First-principles data

## V3O6(AsO4) (P-4m2)
r2SCAN+rVV10 results
exfoliation energy normalised by in-plane area: 22.3 meV/Å²
exfoliation energy per atom: 66 meV/atom
single-layer ionisation potential: 8.15 eV
1L electron affinity: 6.05 eV
layer thickness d (between outermost atomic centres): 2.06 Å

## GaCrSe3 (Cmc21)
r2SCAN+rVV10 results
exfoliation energy normalised by in-plane area: 18.9 meV/Å²
exfoliation energy per atom: 44 meV/atom
single-layer ionisation potential: 5.97 eV
1L electron affinity: 4.73 eV

## Bi2Ge2Se5 (P-3m1)
r2SCAN+rVV10 results
exfoliation energy normalised by in-plane area: 19.0 meV/Å²
exfoliation energy per atom: 30 meV/atom
single-layer ionisation potential: 5.62 eV

## Mg3HgBr8 (R-3m)
r2SCAN+rVV10 results
exfoliation energy normalised by in-plane area: 11.8 meV/Å²
exfoliation energy per atom: 51 meV/atom
single-layer ionisation potential: 7.24 eV